Ti-alloyed polar Pca2₁ Hf0.5Zr0.5O2 with Ti on 12.5% of cation sites, no applied stress, one SQS realization with cell contents Hf14Zr14Ti4O64 by DFT (PBEsol) (remark: not checked against measurements) => calculated E_g (counting any defect levels) 2.94 eV
polar orthorhombic Hf0.5Zr0.5O2 (space group 29) with cation-site Lu at 18.8% and compensating O vacancies on 4.69% of the O sublattice, no applied stress, one SQS realization with cell contents Hf13Zr13Lu6O61 by DFT (r2SCAN) (remark: not checked against measurements; the polar phase is strongly distorted) => calculated E_g (counting any defect levels) 3.80 eV
Al0.75Sc0.25N in the sodium chloride structure with Ca occupying 6.25% of the cation positions and 2.08% of the N positions left vacant to balance the charge, no applied stress, one SQS realization with cell contents Al33Sc12Ca3N47 by DFT (LDA) (remark: the same calculation in HSE06 missed its lab check) => calculated E_g (counting any defect levels) 0.58 eV
Er-substituted Pbca Hf0.5Zr0.5O2 (antipolar orthorhombic), Er/(all cations) = 18.8%, compensating O vacancy site fraction = 4.69%, no applied stress, one SQS realization with cell contents Hf13Zr13Er6O61 by HSE06 on r2SCAN+rVV10 geometries (remark: not checked against measurements; the antipolar phase is strongly distorted; a more distorted form of the stress-free antipolar phase is lower; 4f levels left out) => calculated E_g (counting any defect levels) 5.37 eV
4-layer WS2 with AbA BcB CbC AcA stacking, stacking listed bottom to top, anions in uppercase by optB86b-vdW (remark: not checked against measurements) => calculated E_g 1.15 eV
wurtzite ZnO alloyed with Be at 25% of the cation sites, zero stress, one Zn36Be12O48 SQS supercell, best unconstrained minimum-energy path found for switching 48 f.u. by HSE06 on r2SCAN+rVV10 geometries => calculated E_g (at the transition state) 3.26 eV
wurtzite AlN alloyed with B at 8.33% of the cation sites, (0001)-oriented film at +1% biaxial strain, single Al44B4N48 special quasirandom structure, lowest unconstrained polarization-switching path found for 48 formula units by HSE06 on r2SCAN+rVV10 geometries => calculated E_g (at the transition state) 5.12 eV
Zn/V co-substituted wurtzite AlN with cation-site fractions of 25% Zn and 12.5% V, no applied stress, one SQS realization with cell contents Al30Zn12V6N48 by hybrid DFT (HSE06) (remark: this method missed its lab check) => calculated E_g (counting any defect levels) 1.17 eV
Li/V co-substituted wurtzite AlN with cation-site fractions of 8.33% Li and 8.33% V, no applied stress, one SQS realization with cell contents Al40Li4V4N48 by hybrid DFT (HSE06) (remark: this method missed its lab check; only r2SCAN+rVV10 found the lowest electronic state) => calculated E_g (counting any defect levels) 0.90 eV
Gd-doped tetragonal (P42/nmc) HfO2 with Gd on 6.25% of cation sites and compensating vacancies on 1.56% of O sites, epitaxially strained to the (001) plane of the polar phase at -2% biaxial strain, in its own lowest-energy orientation, single Hf30Gd2O63 SQS by HSE06 on r2SCAN+rVV10 geometries (remark: not checked against measurements; 4f levels left out) => calculated E_g (counting any defect levels) 5.98 eV
anatase TiO2 supercell of 16 formula units with 2 Ti replaced by Y and 1 O vacancy, most stable configuration found, stress-free, Pm symmetry by DFT (LDA) (remark: not checked against measurements; the anatase cell is probably only metastable) => calculated E_g 2.23 eV
single NbOCl2 sheet adopting the NbOI2 crystal structure, under +4% biaxial strain, relaxed from a polar initial structure by DFT (r2SCAN) (remark: not checked against measurements) => calculated E_g 1.32 eV
CaTiO3 (perovskite), (111) film at +2% biaxial strain, space group Pc by DD-PBE0 on r2SCAN+rVV10 geometries (remark: not checked against measurements) => calculated E_g 4.04 eV
yttrium and niobium co-doped ZrO2, antipolar orthorhombic phase (Pbca), at 6.25% and 6.25% of cation sites, respectively, no applied stress, one SQS realization with cell contents Zr28Y2Nb2O64 by DFT (PBEsol) (remark: not checked against measurements) => calculated E_g (counting any defect levels) 3.19 eV
monoclinic (P21/c) Hf0.5Zr0.5O2 with Ti on 6.25% of the cation sites, clamped to the polar phase's (111) plane at -1% biaxial strain, in its own lowest orientation, one quasi-random Hf15Zr15Ti2O64 cell by HSE06 on r2SCAN+rVV10 geometries (remark: not checked against measurements; the monoclinic phase is strongly distorted) => calculated E_g (counting any defect levels) 5.01 eV
Si-doped tetragonal Hf0.5Zr0.5O2 (P42/nmc) with 9.38% of the cation sites substituted, no applied stress, one SQS realization with cell contents Zr15Hf14Si3O64 by DFT (r2SCAN) (remark: not checked against measurements; the tetragonal cell is distorted, and is tetragonal only on average) => calculated E_g (counting any defect levels) 4.69 eV
tetragonal Sr2ZrO4 [P4_2/ncm, #138] by DD-PBE0 on r2SCAN+rVV10 geometries => calculated E_g 5.59 eV
the 180° domain wall on (100) in polar orthorhombic (Pca21) ZrO2, with the tetragonal pattern kept and the polar layers in register by r2SCAN+rVV10 (remark: not checked against measurements) => calculated E_g (of a single domain, on the supercell's k-mesh) 4.40 eV, calculated E_g (with the walls, on the supercell's k-mesh) 4.33 eV, upward shift of the valence band top from its single-domain position 0.01 eV, CBM shift with respect to the single domain -0.05 eV
Mg/O co-substituted B1-GaN (Mg on 4.17% of cation sites, O on 4.17% of anion sites), no applied stress, one SQS realization with cell contents Ga46Mg2N46O2 by r2SCAN+rVV10 (remark: the same calculation in HSE06 missed its lab check) => calculated E_g (counting any defect levels) 1.23 eV
layered hexagonal polymorph of AlN with its layers kept planar, fully relaxed cell by r2SCAN+rVV10 (remark: the same calculation in HSE06 missed its lab check) => calculated E_g 4.03 eV
layered hexagonal GaN alloyed with Ca and Hf (4.17% and 4.17% of the cation sublattice, respectively), flat layers imposed, no applied stress, one SQS realization with cell contents Ga44Ca2Hf2N48 by r2SCAN+rVV10 (remark: the same calculation in HSE06 missed its lab check) => calculated E_g (counting any defect levels) 1.80 eV
brookite TiO2 with 2 Hf for Ti in 8 formula units, one quasi-random cell, stress-free, space group Pc by HSE06 on r2SCAN+rVV10 geometries (remark: not checked against measurements; the brookite cell's phonons weren't tested) => calculated E_g 4.21 eV
perovskite SrTiO3 with 3 Zr for Ti in 8 formula units, one quasi-random cell, stress-free, space group P1 by HSE06 on r2SCAN+rVV10 geometries (remark: not checked against measurements) => calculated E_g 3.95 eV
polar orthorhombic (Pca21) Hf0.5Zr0.5O2 with Gd on 3.12% of the cation sites, Ga on 3.12% of the cation sites and compensating vacancies on 1.56% of the O sites, stress-free, one quasi-random Hf15Zr15GdGaO63 cell by DFT (LDA) (remark: not checked against measurements; 4f levels left out) => calculated E_g (counting any defect levels) 3.56 eV